{"formula": "La3CuO6", "sg": "Cmc21", "case": "neutral La interstitial, 40-atom cell", "xc": "r2SCAN", "remark": "doubtful: two programs disagree under PBEsol", "cell spin magnetic moment [μ_B]": 5}